Simulation summary

With MACE-MPA-0 (machine-learned potential), we obtain for CaCu2O4Sr (P4/mmm) a formation energy of -1.88 eV per atom.

With r2SCAN, we obtain for Co2Ni3Si10 (Immm) a formation energy of -0.42 eV per atom.

With PBE, we obtain for FeNi2Pt (Pmm2) (remark: doubtful: it includes the strain energy of another functional's geometry) a formation energy of -0.11 eV per atom.

With PBE+U, we obtain for LiLaNi2F8 (I422) a formation energy of -3.08 eV per atom.

With PET-OMat-S (machine-learned potential), we obtain for MnPb2Sr (P4/nmm) a formation energy of -0.05 eV per atom.

Calculations on Ag2Co3Ru (P3m1) with PBE yield a formation energy of 0.26 eV per atom.

With PBE+U, we obtain for SrGd2FeS5 (I4/mcm) a formation energy of -1.90 eV per atom.

Calculations on EuF8Gd2 (C2/m) with PBE+U yield a formation energy of -4.32 eV per atom.

Calculations on C2NbW (Pmm2) with r2SCAN yield a formation energy of -0.21 eV per atom.

With PBE+D4, we obtain for Ga3Al3N5P (Cm) a formation energy of -0.84 eV per atom.

With vdW-DF2, we obtain for ZnGeN2 (R-3m) a formation energy of 0.24 eV per atom.

Calculations on CuFInN (P3m1) with PBEsol yield a formation energy of -0.46 eV per atom.

Calculations on a sheet of Sn2ZrTe4Se2 with PBEsol yield a formation energy of -0.39 eV per atom.

With PET-MAD-S 1.6 (machine-learned potential), we obtain for Cd7S2Se5 (Immm) (Immm configuration, 43% heteroatomic pairs) a formation energy of -0.68 eV per atom.

With PET-OMat-S (machine-learned potential), we obtain for Hg4MgSe5 (I-4m2) a formation energy of -0.40 eV per atom.

With MACE-MPA-0+D3(BJ) (machine-learned potential), we obtain for Ba2LaSbO6 (Fm-3m) a formation energy of -2.87 eV per atom.

With r2SCAN, we obtain for HfO9Pb3Ti2 (Cmmm) (remark: doubtful: it includes the strain energy of another functional's geometry) a formation energy of -2.67 eV per atom.

With PBE, we obtain for In4P3Sb (Amm2) a formation energy of -0.16 eV per atom.

Calculations on BiIn3Se2Te4 (Imm2) with PBEsol yield a formation energy of -0.17 eV per atom.

With PBE, we obtain for CoMn2Ni (P4/mmm) a formation energy of -0.04 eV per atom.

Calculations on WMo5C6 (Amm2) with MACE-MPA-0 (machine-learned potential) yield a formation energy of -0.09 eV per atom.

Calculations on BiSSbTe2 (Pm) with r2SCAN (remark: doubtful: it includes the strain energy of another functional's geometry) yield a formation energy of -0.20 eV per atom.

With r2SCAN, we obtain for AlSi2NbO8 (I-4m2) (remark: doubtful: it includes the strain energy of another functional's geometry) a formation energy of -2.90 eV per atom.

With LDA, we obtain for Al5As2P2Sb (I-4m2) a formation energy of -0.42 eV per atom.

Calculations on Ge3PtS7Zr (I4mm) with MACE-MPA-0 (machine-learned potential) yield a formation energy of -0.30 eV per atom.

Calculations on Br2Cl2CsRb3 (I4/mmm) with LDA yield a formation energy of -2.06 eV per atom.

Calculations on BrCl2Cs3IRb (P4/mmm) with WC (remark: doubtful: it includes the strain energy of another functional's geometry) yield a formation energy of -1.86 eV per atom.

Calculations on ScTiN2 (Pmmn) with PBE yield a formation energy of -1.82 eV per atom.

With PBE+D3, we obtain for AsBiLu2 (R-3m) a formation energy of -1.13 eV per atom.

With PET-OMat-S (machine-learned potential), we obtain for Al3In3N4P2 (Cm) a formation energy of -0.40 eV per atom.

Calculations on N5NbZr4 (I4/mmm) with MACE-MPA-0 (machine-learned potential) yield a formation energy of -1.59 eV per atom.

With PBEsol, we obtain for Zr2HfSiO8 (I-4) (remark: doubtful: it includes the strain energy of another functional's geometry) a formation energy of -3.39 eV per atom.